Computed values

formula	symmetry	functional	cell volume per atom [Å³ per atom]
NbWMo2Si2Ge6	Imm2	DFT (PBEsol)	14.7